| Formula | Case | Functional | Remark | Result |
|---|---|---|---|---|
| neutral Pt atom interacting with a neutral Bi atom in vacuum | vs. E_cm, classical scattering on the repulsive part of V(r), lowest state found | scalar-relativistic MP2 | not checked against measurements | momentum-transfer cross section (at 100 eV) 6.13 Å²; momentum-transfer cross section (at 300 eV) 4.14 Å² |
| neutral Na atom interacting with a neutral Os atom in vacuum | vs. E_cm, classical scattering on the repulsive part of V(r), lowest state found | scalar-relativistic MP2 | not checked against measurements | momentum-transfer cross section (at 100 eV) 3.64 Å²; momentum-transfer cross section (at 300 eV) 2.18 Å²; momentum-transfer cross section (at 1000 eV) 1.12 Å² |
| neutral As atom interacting with a neutral In atom in vacuum | vs. E_cm, classical scattering on the repulsive part of V(r), lowest state found | scalar-relativistic MP2 | not checked against measurements | momentum-transfer cross section (at 100 eV) 4.52 Å²; momentum-transfer cross section (at 300 eV) 2.94 Å² |
| neutral Br atom interacting with a neutral Hf atom in vacuum | vs. E_cm, classical scattering on the repulsive part of V(r), lowest state found | scalar-relativistic Hartree-Fock | not checked against measurements | momentum-transfer cross section (at 100 eV) 5.06 Å²; momentum-transfer cross section (at 300 eV) 3.14 Å²; momentum-transfer cross section (at 1000 eV) 1.74 Å²; momentum-transfer cross section (at 3000 eV) 0.969 Å² |
| an isolated pair of neutral Xe and Ba atoms | lowest electronic state found, classical scattering by the repulsive part of the potential, by centre-of-mass energy | scalar-relativistic MP2 | not checked against measurements | momentum-transfer cross section (at 100 eV) 7.20 Å²; momentum-transfer cross section (at 300 eV) 4.25 Å² |
| neutral Sc atom interacting with a neutral Co atom in vacuum | vs. E_cm, classical scattering on the repulsive part of V(r), lowest state found | scalar-relativistic r2SCAN | not checked against measurements | momentum-transfer cross section (at 100 eV) 2.85 Å²; momentum-transfer cross section (at 300 eV) 1.79 Å²; momentum-transfer cross section (at 1000 eV) 0.992 Å²; momentum-transfer cross section (at 3000 eV) 0.496 Å² |
| neutral Ar atom interacting with a neutral Tc atom in vacuum | vs. E_cm, classical scattering on the repulsive part of V(r), lowest state found | scalar-relativistic LDA | not checked against measurements | momentum-transfer cross section (at 100 eV) 3.89 Å²; momentum-transfer cross section (at 300 eV) 2.40 Å²; momentum-transfer cross section (at 1000 eV) 1.26 Å²; momentum-transfer cross section (at 3000 eV) 0.611 Å² |
| neutral Zn atom interacting with a neutral Tl atom in vacuum | vs. E_cm, classical scattering on the repulsive part of V(r), lowest state found | scalar-relativistic CCSD(T) | not checked against measurements | momentum-transfer cross section (at 100 eV) 4.80 Å²; momentum-transfer cross section (at 300 eV) 3.11 Å² |
| an isolated pair of neutral F and Pt atoms | lowest electronic state found, classical scattering by the repulsive part of the potential, by centre-of-mass energy | scalar-relativistic MP2 | not checked against measurements | momentum-transfer cross section (at 100 eV) 3.10 Å²; momentum-transfer cross section (at 300 eV) 1.92 Å²; momentum-transfer cross section (at 1000 eV) 1.02 Å²; momentum-transfer cross section (at 3000 eV) 0.503 Å² |
| an isolated pair of neutral S and Ar atoms | lowest electronic state found, classical scattering by the repulsive part of the potential, by centre-of-mass energy | scalar-relativistic PBE0 | not checked against measurements | momentum-transfer cross section (at 100 eV) 3.35 Å²; momentum-transfer cross section (at 300 eV) 1.93 Å²; momentum-transfer cross section (at 1000 eV) 0.827 Å²; momentum-transfer cross section (at 3000 eV) 0.355 Å² |
| neutral Cr atom interacting with a neutral I atom in vacuum | vs. E_cm, classical scattering on the repulsive part of V(r), lowest state found | scalar-relativistic MP2 | not checked against measurements | momentum-transfer cross section (at 100 eV) 4.69 Å²; momentum-transfer cross section (at 300 eV) 2.89 Å²; momentum-transfer cross section (at 1000 eV) 1.50 Å² |
| neutral Si atom interacting with a neutral Mo atom in vacuum | vs. E_cm, classical scattering on the repulsive part of V(r), lowest state found | scalar-relativistic LDA | not checked against measurements | momentum-transfer cross section (at 100 eV) 3.70 Å²; momentum-transfer cross section (at 300 eV) 2.23 Å²; momentum-transfer cross section (at 1000 eV) 1.09 Å²; momentum-transfer cross section (at 3000 eV) 0.523 Å² |
| neutral Tc atom interacting with a neutral Lu atom in vacuum | vs. E_cm, classical scattering on the repulsive part of V(r), lowest state found | scalar-relativistic ωB97M-V | not checked against measurements | momentum-transfer cross section (at 100 eV) 4.60 Å²; momentum-transfer cross section (at 300 eV) 3.12 Å²; momentum-transfer cross section (at 1000 eV) 1.86 Å²; momentum-transfer cross section (at 3000 eV) 1.05 Å² |
| neutral Lu atom interacting with a neutral W atom in vacuum | vs. E_cm, classical scattering on the repulsive part of V(r), lowest state found | scalar-relativistic r2SCAN | not checked against measurements | momentum-transfer cross section (at 100 eV) 4.98 Å²; momentum-transfer cross section (at 300 eV) 3.38 Å²; momentum-transfer cross section (at 1000 eV) 2.07 Å²; momentum-transfer cross section (at 3000 eV) 1.24 Å² |
| an isolated pair of neutral N and Ca atoms | lowest electronic state found, classical scattering by the repulsive part of the potential, by centre-of-mass energy | scalar-relativistic MP2 | not checked against measurements; less sure, as one determinant describes the pair poorly | momentum-transfer cross section (at 100 eV) 2.02 Å² |
| neutral He atom interacting with a neutral Ne atom in vacuum | vs. E_cm, classical scattering on the repulsive part of V(r), lowest state found | scalar-relativistic MP2 | the same calculation in r2SCAN missed its lab check on noble gases' repulsion below 80 eV | momentum-transfer cross section (at 100 eV) 0.807 Å²; momentum-transfer cross section (at 300 eV) 0.312 Å²; momentum-transfer cross section (at 1000 eV) 0.101 Å²; momentum-transfer cross section (at 3000 eV) 0.0279 Å² |
| neutral Mo atom interacting with a neutral I atom in vacuum | vs. E_cm, classical scattering on the repulsive part of V(r), lowest state found | scalar-relativistic r2SCAN | not checked against measurements | momentum-transfer cross section (at 100 eV) 5.69 Å²; momentum-transfer cross section (at 300 eV) 3.56 Å²; momentum-transfer cross section (at 1000 eV) 1.93 Å²; momentum-transfer cross section (at 3000 eV) 1.05 Å² |
| neutral Ne atom interacting with a neutral Zn atom in vacuum | vs. E_cm, classical scattering on the repulsive part of V(r), lowest state found | scalar-relativistic Hartree-Fock | not checked against measurements | momentum-transfer cross section (at 100 eV) 2.69 Å²; momentum-transfer cross section (at 300 eV) 1.54 Å²; momentum-transfer cross section (at 1000 eV) 0.721 Å²; momentum-transfer cross section (at 3000 eV) 0.330 Å² |
| an isolated pair of neutral Kr and In atoms | lowest electronic state found, classical scattering by the repulsive part of the potential, by centre-of-mass energy | scalar-relativistic PBE0 | not checked against measurements | momentum-transfer cross section (at 100 eV) 5.09 Å²; momentum-transfer cross section (at 300 eV) 3.15 Å²; momentum-transfer cross section (at 1000 eV) 1.76 Å²; momentum-transfer cross section (at 3000 eV) 0.919 Å² |
| neutral Al atom interacting with a neutral K atom in vacuum | vs. E_cm, classical scattering on the repulsive part of V(r), lowest state found | scalar-relativistic CCSD(T) | not checked against measurements | momentum-transfer cross section (at 100 eV) 3.37 Å²; momentum-transfer cross section (at 300 eV) 1.72 Å²; momentum-transfer cross section (at 1000 eV) 0.749 Å²; momentum-transfer cross section (at 3000 eV) 0.316 Å² |
| neutral V atom interacting with a neutral Au atom in vacuum | vs. E_cm, classical scattering on the repulsive part of V(r), lowest state found | scalar-relativistic CCSD(T) | not checked against measurements; less sure, as one determinant describes the pair poorly | momentum-transfer cross section (at 100 eV) 4.33 Å²; momentum-transfer cross section (at 300 eV) 2.77 Å²; momentum-transfer cross section (at 1000 eV) 1.58 Å²; momentum-transfer cross section (at 3000 eV) 0.857 Å² |
| neutral Li atom interacting with a neutral Sb atom in vacuum | vs. E_cm, classical scattering on the repulsive part of V(r), lowest state found | scalar-relativistic r2SCAN | not checked against measurements | momentum-transfer cross section (at 100 eV) 2.23 Å²; momentum-transfer cross section (at 300 eV) 1.18 Å²; momentum-transfer cross section (at 1000 eV) 0.490 Å²; momentum-transfer cross section (at 3000 eV) 0.196 Å² |
| neutral Ga atom interacting with a neutral Tc atom in vacuum | vs. E_cm, classical scattering on the repulsive part of V(r), lowest state found | scalar-relativistic ωB97M-V | not checked against measurements | momentum-transfer cross section (at 100 eV) 4.24 Å²; momentum-transfer cross section (at 300 eV) 2.64 Å²; momentum-transfer cross section (at 1000 eV) 1.44 Å²; momentum-transfer cross section (at 3000 eV) 0.784 Å² |
| neutral Cl atom interacting with a neutral Zr atom in vacuum | vs. E_cm, classical scattering on the repulsive part of V(r), lowest state found | scalar-relativistic Hartree-Fock | not checked against measurements | momentum-transfer cross section (at 100 eV) 4.18 Å²; momentum-transfer cross section (at 300 eV) 2.48 Å²; momentum-transfer cross section (at 1000 eV) 1.20 Å²; momentum-transfer cross section (at 3000 eV) 0.575 Å² |
| neutral Se atom interacting with a neutral Mo atom in vacuum | vs. E_cm, classical scattering on the repulsive part of V(r), lowest state found | scalar-relativistic ωB97M-V | not checked against measurements | momentum-transfer cross section (at 100 eV) 4.59 Å²; momentum-transfer cross section (at 300 eV) 2.88 Å²; momentum-transfer cross section (at 1000 eV) 1.53 Å²; momentum-transfer cross section (at 3000 eV) 0.816 Å² |
| neutral Pd atom interacting with a neutral La atom in vacuum | vs. E_cm, classical scattering on the repulsive part of V(r), lowest state found | scalar-relativistic LDA | not checked against measurements | momentum-transfer cross section (at 100 eV) 5.00 Å²; momentum-transfer cross section (at 300 eV) 3.40 Å²; momentum-transfer cross section (at 1000 eV) 2.00 Å²; momentum-transfer cross section (at 3000 eV) 1.09 Å² |
| neutral Ar atom interacting with a neutral Ga atom in vacuum | vs. E_cm, classical scattering on the repulsive part of V(r), lowest state found | scalar-relativistic Hartree-Fock | not checked against measurements | momentum-transfer cross section (at 100 eV) 3.65 Å²; momentum-transfer cross section (at 300 eV) 2.04 Å²; momentum-transfer cross section (at 1000 eV) 1.03 Å²; momentum-transfer cross section (at 3000 eV) 0.501 Å² |
| neutral Mo atom interacting with a neutral Pt atom in vacuum | vs. E_cm, classical scattering on the repulsive part of V(r), lowest state found | scalar-relativistic r2SCAN | not checked against measurements | momentum-transfer cross section (at 100 eV) 4.96 Å²; momentum-transfer cross section (at 300 eV) 3.35 Å²; momentum-transfer cross section (at 1000 eV) 1.99 Å²; momentum-transfer cross section (at 3000 eV) 1.12 Å² |
| an isolated pair of neutral P and Cd atoms | lowest electronic state found, classical scattering by the repulsive part of the potential, by centre-of-mass energy | scalar-relativistic CCSD(T) | not checked against measurements; a point of its curve is missing; less sure, as one determinant describes the pair poorly | momentum-transfer cross section (at 1000 eV) 1.23 Å²; momentum-transfer cross section (at 3000 eV) 0.592 Å² |
| neutral Co atom interacting with a neutral Sb atom in vacuum | vs. E_cm, classical scattering on the repulsive part of V(r), lowest state found | scalar-relativistic PBE0 | not checked against measurements | momentum-transfer cross section (at 100 eV) 4.38 Å²; momentum-transfer cross section (at 300 eV) 2.78 Å²; momentum-transfer cross section (at 1000 eV) 1.49 Å²; momentum-transfer cross section (at 3000 eV) 0.794 Å² |
| neutral K atom interacting with a neutral Ti atom in vacuum | vs. E_cm, classical scattering on the repulsive part of V(r), lowest state found | scalar-relativistic PBE0 | not checked against measurements | momentum-transfer cross section (at 100 eV) 3.45 Å²; momentum-transfer cross section (at 300 eV) 1.96 Å²; momentum-transfer cross section (at 1000 eV) 0.956 Å²; momentum-transfer cross section (at 3000 eV) 0.433 Å² |
| an isolated pair of neutral O and Co atoms | lowest electronic state found, classical scattering by the repulsive part of the potential, by centre-of-mass energy | scalar-relativistic ωB97M-V | not checked against measurements | momentum-transfer cross section (at 100 eV) 1.98 Å²; momentum-transfer cross section (at 300 eV) 1.16 Å²; momentum-transfer cross section (at 1000 eV) 0.589 Å²; momentum-transfer cross section (at 3000 eV) 0.258 Å² |